First-principles data

Compound  System  Theory  Calculated minimum direct band gap [eV]
scheelite-type lutetium arsenate  at the lattice parameters of LuVO$_{4}$  r2SCAN+D3(BJ)-ATM  4.579